Relaxed structures from a DFT study of the gas-phase ligand exchange ZrCl4 + GeH4 → ZrHCl3 + GeH3Cl

They can include metastable forms and fragments. Learned potentials proposed many of the starting structures.

The products' complex (4 Cl, 1 Ge, 4 H and 1 Zr atoms, singlet), relaxed in ωB97X-D3(BJ):
10
pbc="F F F"
Zr 1.292 0.892 0.73
Cl 0.382 2.598 -0.587
Cl 3.567 1.008 0.279
Cl -1.298 0.036 1.033
Cl 1.203 1.024 3.066
Ge -1.528 -1.058 -0.869
H -0.842 -0.203 -1.925
H 1.165 -0.759 -0.065
H -0.893 -2.421 -0.629
H -3.048 -1.116 -1.032
